Ag2MgGeO4 (I-4) was studied in r²SCAN + spin-orbit coupling (remark: The undoped crystal's own electrons and holes change the coefficient by 10 μV/K or more up to 10¹⁸ per cm³ at 600 K and up to 10²⁰ at 900 K, and the second set's often at heavier doping and lower temperature too. Those values, of which some even have their sign reversed, hang on the gap, and on giving electrons and holes the same relaxation time. r2SCAN usually makes a gap too narrow. HSE06 gives these bands a gap of 1.93 eV), where its intrinsic a-axis conductivity normalised by the relaxation time τ at 600 K equals 0.0087 ×10¹⁸ per Ω m s, its intrinsic a-axis conductivity normalised by the relaxation time τ at 900 K equals 0.18 ×10¹⁸ per Ω m s, its ratio of c-axis electrical conductivity to relaxation time at 600 K without doping equals 0.0078 ×10¹⁸ per Ω m s and its ratio of c-axis electrical conductivity to relaxation time at 900 K without doping equals 0.16 ×10¹⁸ per Ω m s.